Simulation summary

Compound & Symmetry & System & Theory & Average volume per atom [Å3/atom] \\
\hline
S4 Si1 Zr1 & I4₁/amd & external pressure of 1 GPa & r2SCAN meta-GGA & 21 \\
Ca3Ga2O6 & I4/mmm & +2% uniaxial strain along [100] & SCAN & 12 \\
2H-LiTaS₂ & - & - & SevenNet-0 (machine-learned potential) & 16 \\
Co1 Ge1 Pt1 Si3 & R3m & - & HSE12+SOC & 14 \\
Cd2 Pb2 Se5 Sn1 & C2/m & - & r2SCAN meta-GGA & 26 \\
CaHfPb2O6 & F-43m & - & SCAN & 14 \\
Co4 La1 Na1 O8 & F4̄3m & - & r2SCAN meta-GGA & 11 \\
Br1 C1 N1 & I4mm & - & rVV10 & 25 \\
Ag2 Ge1 Se3 Te1 Zn1 & Cm & - & PET-OMAD-S (machine-learned potential) & 25 \\
Al3 Ga5 S1 Se7 & P3m1 & - & PET-OMat-S+D3(BJ) (machine-learned potential) & 24 \\
A15 Mo₃Sn & - & - & r2SCAN meta-GGA & 17 \\
O10 S1 Se1 Sn2 & C2 & - & SevenNet-0+D3(BJ) (machine-learned potential) & 14 \\
Cu4 Hf3 Ta1 & P4/mmm & - & DFT (PBEsol) & 16 \\
Al1 Ru5 Ta4 & P4/mmm & - & PET-OMat-S (machine-learned potential) & 16 \\
Cl2 Ge1 La2 & R3̄m & - & HSE06+D3 & 31 \\
C₆H₁₂N₄O₈Sn & P1̄ & - & rVV10 & 10 \\